{"compound": "bilayer of α-In2Se3-type Ga2Se3 (fourfold side up) on α-In2Se3-type Ga2Se3 (fourfold side down) in AbBcA BcAaB stacking", "system": "stacking sequence read from the bottom up, capital letters denote anions", "method": "DFT (LDA)", "remark": "not checked against measurements", "vertical distance between the nearest atomic planes of adjacent layers [Å]": 2.901, "interlayer shear phonon frequency with the layers treated as rigid [cm-1]": 16.1, "ω_LBM (rigid layers) [cm-1]": 23.3}
{"compound": "antiparallel HfSe₂ homobilayer with the stacking sequence AbC AcB", "system": "stacking sequence read from the bottom up, capital letters denote anions", "method": "rev-vdW-DF2", "remark": "not checked against measurements; sensitive to the choice of valence shells", "vertical distance between the nearest atomic planes of adjacent layers [Å]": 3.108}
{"compound": "van der Waals stack of two identically oriented BN monolayers in the Ab Bc arrangement", "system": "stacking sequence read from the bottom up, capital letters denote anions", "method": "DFT (LDA)", "remark": "not checked against measurements", "vertical distance between the nearest atomic planes of adjacent layers [Å]": 3.223, "electrostatic potential difference (vacuum above minus vacuum below) [mV]": 151.3, "interlayer shear phonon frequency with the layers treated as rigid [cm-1]": 37.3, "ω_LBM (rigid layers) [cm-1]": 82.0, "electrostatic potential offset Δφ of the upper layer relative to the lower (averaged over atomic positions) [mV]": 147.1}
{"compound": "bilayer of PtSSe (S-Pt-Se from the bottom) on H-MoTe2 in AbA BcA stacking", "system": "stacking order: bottom → top, anions: uppercase, in-plane lattices: strained to match", "method": "optB86b-vdW", "remark": "not checked against measurements; sensitive to the choice of valence shells", "vertical distance between the nearest atomic planes of adjacent layers [Å]": 2.954}
{"compound": "antiparallel SnS₂ homobilayer with the stacking sequence AbC AcB", "system": "compressive normal stress of 8 GPa across the layers, letters run bottom to top, capital letters denote anions", "method": "rev-vdW-DF2", "remark": "not checked against measurements; sensitive to the choice of valence shells", "vertical distance between the nearest atomic planes of adjacent layers [Å]": 2.297}
{"compound": "untwisted (0°) bilayer of SnS₂ atop HfS₂ with the stacking sequence AbC AbC", "system": "stacking order: bottom → top, anions: uppercase, in-plane lattices: strained to match", "method": "r2SCAN+rVV10", "remark": "not checked against measurements", "vertical distance between the nearest atomic planes of adjacent layers [Å]": 3.040, "electrostatic potential difference (vacuum above minus vacuum below) [mV]": -20.3, "interlayer shear phonon frequency with the layers treated as rigid [cm-1]": 17.3, "ω_LBM (rigid layers) [cm-1]": 32.0, "electron transfer between the layers (positive when the upper layer gains electrons) [×10¹² cm⁻²]": 0.99}
{"compound": "parallel-stacked bilayer WS₂ in AbA BcB registry", "system": "biaxially strained by +2%, stacking written from the bottom layer up, anion sites capitalized", "method": "DFT (LDA)", "remark": "not checked against measurements", "vertical distance between the nearest atomic planes of adjacent layers [Å]": 2.903, "electrostatic potential difference (vacuum above minus vacuum below) [mV]": -89.8, "interlayer shear phonon frequency with the layers treated as rigid [cm-1]": 20.1, "ω_LBM (rigid layers) [cm-1]": 30.4, "splitting between the two highest valence bands at K [meV]": 102, "electrostatic potential offset Δφ of the upper layer relative to the lower (averaged over atomic positions) [mV]": -88.8}
{"compound": "monolayer HfS₂ on monolayer GaS (parallel, AbbA BcA stacking)", "system": "stacking order: bottom → top, anions: uppercase, in-plane lattices: strained to match", "method": "rev-vdW-DF2", "remark": "not checked against measurements; sensitive to the choice of valence shells", "vertical distance between the nearest atomic planes of adjacent layers [Å]": 3.048}
{"compound": "parallel-stacked bilayer MoS₂ in AbA BcB registry", "system": "biaxially strained by +4%, stacking written from the bottom layer up, anion sites capitalized", "method": "DFT (LDA)", "remark": "not checked against measurements", "vertical distance between the nearest atomic planes of adjacent layers [Å]": 2.815, "electrostatic potential difference (vacuum above minus vacuum below) [mV]": -101.5, "interlayer shear phonon frequency with the layers treated as rigid [cm-1]": 26.9, "ω_LBM (rigid layers) [cm-1]": 40.6, "splitting between the two highest valence bands at K [meV]": 112, "electrostatic potential offset Δφ of the upper layer relative to the lower (averaged over atomic positions) [mV]": -100.3}
{"compound": "bilayer of α-In2Se3-type Ga2S3 (fourfold side down) in AbBcA BaAcB stacking", "system": "stacking sequence read from the bottom up, capital letters denote anions", "method": "DFT (LDA)", "remark": "not checked against measurements", "vertical distance between the nearest atomic planes of adjacent layers [Å]": 2.992, "electrostatic potential difference (vacuum above minus vacuum below) [mV]": -2923.1, "interlayer shear phonon frequency with the layers treated as rigid [cm-1]": 16.5, "ω_LBM (rigid layers) [cm-1]": 28.8}
{"compound": "a parallel bilayer of PtSe2 in AbC AbC stacking", "system": "sites lettered from the bottom, anions in capitals", "method": "rev-vdW-DF2", "remark": "not checked against measurements; sensitive to the choice of valence shells", "vertical distance between the nearest atomic planes of adjacent layers [Å]": 2.568}
{"compound": "parallel bilayer of CdI2-type CaCl2 on InSe in AbbA BcA stacking", "system": "stacking order: bottom → top, anions: uppercase, in-plane lattices: strained to match", "method": "optB86b-vdW", "remark": "not checked against measurements; sensitive to the choice of valence shells", "vertical distance between the nearest atomic planes of adjacent layers [Å]": 3.071}